Computed values

an extra S atom in amorphous Ta2N, in one cell, at the most stable site, with nearby atoms Ta 2.51, Ta 2.52, Ta 2.52, Ta 2.56, Ta 2.61 Å away by r2SCAN (remark: a most stable site has a host atom moved to another place, and a lower one may have been missed; a learned potential made the glass) → S net atomic charge (Bader partitioning) -1.25 e, approx. partial volume V_S 15.1 Å³, maximum host-atom displacement (N atom) 3.01 Å
bare Al(111) surface, surface Al atom (bonded to 9 Al, and to B of the adsorbate; 0.1 Å above the adsorbate-free surface's top heavy atom) beside the adsorbed product of the step BH3 → BH2* + H*, at a coverage of 0.91/nm² by RPBE ΔSCF on r2SCAN+rVV10 geometries (remark: its lab check passed, but had no case like this; the product may have lower forms) → Al 2p3/2 BE (vs. EF, one-point calibration to experiment) 72.50 eV, Al 2p3/2 relative binding energy (substrate line set to zero) -0.15 eV
otherwise H-covered Si(001)-2×1, band of the symmetric Ge-H stretch of GeH2 bonded to two Ge (one mode per cell) at the reacting site after the step Ge2H6(g) → Ge2H5* + H* (at the two atoms of one dimer (bare Si and bare Ge)), 2.4 nm² cell by rev-vdW-DF2 (remark: the product may have lower forms) → mean bond length ⟨r⟩ of the stretching bonds 1.547 Å
interstitial H atom in the vicinity of the a-La₂O₃/a-SiO₂ interface, layer: amorphous La₂O₃, distance from interface 1: 2.8 Å, bonded atoms: 1 La + 1 O (charge +1), 4 La (charge -1) by HSE06 (remark: one site in one model) → net spin moment of the cell at charge +1 0.00 μ_B, closest-neighbor bond length of the H atom, to O, charge state +1 0.969 Å, IAO charge of the H atom, charge state +1 0.35 e
interphase-boundary diffusion of S along coincidence-matched Ru(0001)/Ti-terminated TiN(111), 16:13 supercell match, relative rotation 13.9°, with the strain (0.3% and 0.3%) applied to TiN by r2SCAN (remark: this method missed its lab check; an idealized interface) → diffusion activation energy along [21̄1̄0], including any defect formation 3.02 eV, diffusion activation energy along [011̄0], including any defect formation 3.02 eV, minimum activation energy over directions, referenced to bulk diffusion 0.03 eV, Qgb,min − Q_bulk + E_seg -1.85 eV
gaseous Hf(SiCl3)(NMe2)3, name: tris(dimethylamido)(trichlorosilyl)hafnium by PBE0-D3(BJ)//ωB97X-D3(BJ) (remark: not checked against measurements) → vertical ionization potential 7.97 eV, IP_ad (cation rearranges during geometry optimization) 7.27 eV, AEA 0.51 eV, anion vertical electron detachment energy (VEDE) 1.26 eV
amorphous Ga-Zn oxide (Ga:Zn = 2:1), O atom (of a hydroxyl; neighbours Ga at 2.00 Å (which has 5 O), Ga at 2.14 Å (5 O), Zn at 2.15 Å (4 O); H at 0.976 Å; 0.98 Å from the defect) at interstitial H (charge -1; as a hydroxyl; nearest metals Ga at 2.5 Å, Zn at 2.6 Å, Ga at 2.7 Å, Zn at 2.7 Å and Zn at 2.9 Å) by HSE06 ΔSCF on r2SCAN geometries (remark: a learned potential made the glass; metals trap two of the electrons; includes a lasting rearrangement of the glass; without the cell's charged background, about 0.2 eV higher per unit of positive charge) → XPS chemical shift ΔEb of the O 1s level relative to its mean in the defect-free film 0.44 eV
zinc-blende GaP [F-43m], N on P's site next to Zn on Ga's site, charge -1, C3v symmetry, local vibrational mode: the 2nd highest of 2 by r2SCAN → fractional contribution of the defect's nitrogen atom to the kinetic energy of the mode 0.84, angular deviation from ⟨111⟩ of the motion of the nitrogen atom in the defect 0 deg
the aqueous equilibrium [WO(OH)3(H2O)2] + C3H4O4 ⇌ [WO(C3H2O4)(OH)(H2O)2] + 2 H2O, ligand, in any protonation state: malonate by ωB97M-V/SMD//B3LYP-D4 with no outer waters (remark: not checked against measurements, and ωB97M-V/SMD's mean absolute error on binding constants is 9.3 log units) → log_10 K (25 °C) 6.3, standard-state reaction Gibbs free energy (25 °C) -36.1 kJ mol⁻¹
free-standing graphene sheet with one Si atom on it and a V6 pore (one missing hexagon) whose 6 edge atoms are replaced by O, where the atom lands by r2SCAN+rVV10 (remark: bonds of the sheet break open) → distance to the membrane center plane 0.83 Å, AIM atomic charge q(Si) 1.49 e, magnetic moment in the PAW sphere of Si 0.00 μ_B, distance from the guest Si to the nearest O atom in the sheet 1.75 Å, distance from the guest Si to the nearest C atom in the sheet 1.89 Å, max. atomic displacement (sheet) 1.22 Å
CuAu-I ordered In₀.₅Ga₀.₅As, (V_As + Si_Ga) complex, q = 0, mostly random alloy modeled by alternating In/Ga (001) layers by r2SCAN (remark: the vacancy's electrons may be shared out unevenly) → avg. Bader charge (2 As sites, 4.3 Å from defect center) -0.69 e, avg. Bader charge (3 In sites, 4.3 Å from defect center) 0.70 e, net atomic charge from Bader analysis for one Ga atom 5.3 Å from the center of the defect 0.67 e, net atomic charge from Bader analysis for one As atom 5.3 Å from the center of the defect -0.69 e, net atomic charge from Bader analysis for one Ga atom 6.0 Å from the center of the defect 0.67 e
substitutional Ir at the Si site 1.6 Å below the Ni/Si-terminated NiSi(010) surface, axis convention b < a < c by rev-vdW-DF2 (remark: a host atom moved far off its site; metastable, as a structure with a displaced host atom lies lower) → h_Ir above the clean-surface top atomic plane -1.30 Å, distance of Ir from the ideal lattice position 0.73 Å, shortest Ir–Si distance 2.29 Å, shortest Ir–Ni distance 2.45 Å, net charge on iridium (Bader partitioning) -1.05 e, greatest distance moved by a host atom 1.49 Å